We ran HSE06 on r2SCAN geometries on a Ga atom (bonded to 4 O; 3.48 Å from the defect) at an O vacancy (charge 0; the missing O was bonded to 2 Ga and 1 Zn; nearest metals Ga at 1.5 Å, Ga at 1.7 Å, Zn at 2.5 Å, Ga at 3.5 Å and Ga at 3.8 Å) in gallium zinc oxide (amorphous, 1 Ga per 1 Zn) (remark: such values missed their lab check; a learned potential made the glass) and found that its quadrupole coupling C_Q of ⁷¹Ga is 11.8 MHz. When a Ga atom (bonded to 5 O at 1.87 to 1.98 Å) (the higher in coupling of 2 such) in amorphous Ga2O3 (defect-free, quenched sample 6) is calculated with LAK on r2SCAN geometries (remark: such values missed their lab check; a learned potential made the glass), the quadrupole coupling C_Q of ⁷¹Ga is 19.0 MHz. When a Ga atom (neighbours O at 1.79, 1.85, 1.86 and 1.99 Å; nearest metal Ga at 2.84 Å; 2.8 Å from the defect) at an O vacancy (charge +2; the missing O was bonded to 3 Ga; nearest metals Ga at 1.8 Å, Ga at 2.1 Å, Ga at 2.8 Å, In at 3.1 Å and Ga at 3.5 Å) in indium gallium oxide (amorphous, 1 In per 2 Ga) is calculated with HSE06 on r2SCAN geometries (remark: such values missed their lab check; a learned potential made the glass), the quadrupole coupling C_Q of ⁷¹Ga is 30.6 MHz and the field-gradient asymmetry η is 0.38. We ran LAK on r2SCAN geometries on a Ga atom (bonded to 4 O; 2.31 Å from the defect) at an O vacancy (charge +2; the missing O was bonded to 3 Ga; nearest metals Ga at 1.7 Å, Ga at 2.3 Å, Ga at 2.3 Å, Ga at 3.4 Å and Ga at 3.6 Å) in amorphous multicomponent oxide with In, Ga and Zn cations in a mole ratio of 1:4:1 (remark: such values missed their lab check; a learned potential made the glass) and found that its quadrupole coupling C_Q of ⁷¹Ga is 20.2 MHz.